{"compound": "monoclinic InGaO3", "space_group": "C2/m, monoclinic", "system": "(001) facet, 11.8 Å thick", "method": "DFT (PBEsol)", "electron affinity [eV]": 5.94}
{"compound": "Al5InP6", "space_group": "Cm, monoclinic", "system": "(010) facet, 5.9 Å thick", "method": "HSE06 hybrid DFT", "electron affinity [eV]": 4.98}
{"compound": "PbZnS2", "space_group": "Cm, monoclinic", "system": "(010) facet, 5.7 Å thick", "method": "DFT (PBEsol)", "remark": "doubtful: the cells may differ in a second way, such as a distortion that only some of them made, so their differences needn't come from the stated change", "electron affinity [eV]": 4.38}
{"compound": "hexagonal-diamond Ge", "space_group": "P63/mmc, hexagonal", "system": "(11-20) facet, 10.0 Å thick hydrogen-passivated film", "method": "DFT (PBEsol)", "electron affinity [eV]": 3.45}
{"compound": "NaSnN", "space_group": "P63mc, hexagonal", "system": "(11-20) facet, 6.6 Å thick", "method": "DFT-LDA", "electron affinity [eV]": 2.78}
{"compound": "SnZnS2", "system": "substitutional In impurity at the Sn site in a sheet, with 11.1% indium", "method": "DFT (PBE)", "remark": "doubtful", "electron affinity [eV]": 5.38}
{"compound": "NaAsF6", "system": "(001) thin film, around 8 Å in thickness, indices relative to the ordered structure's axes", "method": "LAK", "electron affinity [eV]": 4.21}
{"compound": "W2MoS6", "space_group": "Cm, monoclinic", "system": "two-dimensional crystal, 2L", "method": "optB88-vdW", "remark": "doubtful", "electron affinity [eV]": 4.28}